Calculated properties

the aqueous cleavage of the Si-N bond of SiF2-NH in the ring SiF2NH(SiH2NH)2 (a cluster model of silicon nitride) by OH⁻, 3 further explicit waters, etchant at 1 mol/L, associative path | ωB97M-V/SMD//B3LYP-D4 (remark: this method missed its lab check) | electronic energy ΔE of the product complex referenced to the free reactants: -169.3 kJ/mol